Sr/1H-MoS$_2$ monolayer with one upper-face S monovacancy (one Sr atom, no substrate) by rev-vdW-DF2 on r2SCAN+rVV10 geometries (remark: the same calculation in r2SCAN+rVV10 missed its lab check) → adsorption energy at the most stable site, relative to the isolated atom (positive = bound) 3.69 eV, relative energy of the deepest site (zero: adatom on pristine sheet) -2.50 eV
Rh/1H-MoTe$_2$ monolayer with one upper-face Te monovacancy (one Rh atom, no substrate) by rev-vdW-DF2 on r2SCAN+rVV10 geometries (remark: the same calculation in r2SCAN+rVV10 missed its lab check) → adsorption energy at the most stable site, relative to the isolated atom (positive = bound) 5.63 eV, E$_{TS}$ − E$_{free}$ atom for penetration through the sheet -3.03 eV, relative energy of the deepest site (zero: adatom on pristine sheet) -2.25 eV, energy at the top of the pass-through path measured from the adatom state on the pristine monolayer 0.35 eV